Simulation summary

copper monoxide, (101) film, film thickness ~8 Å by PBE => work function Φ 5.40 eV
intermetallic TaZrCu in I4mm, (100) slab, 7.2 Å thick by PBEsol => work function Φ 3.91 eV